1. ZnPd(NH$_{3}$)$_{4}$(C$_{2}$O$_{4}$)$_{2}$·4H$_{2}$O in I222: r2SCAN+rVV10 shifted to the HSE06 gap absorption threshold for vertical transitions at α = 1 μm⁻¹ 5.50 eV, computed onset–gap separation (E$_{onset}$ − E$_{gap}$) 0.42 eV, absorption threshold for vertical transitions at α = 10 μm⁻¹ 6.83 eV, coefficient of direct absorption for 589 nm light 0.00 per μm, ideal solar cell efficiency for a 0.5 μm thick absorber with direct absorption only 0.0 %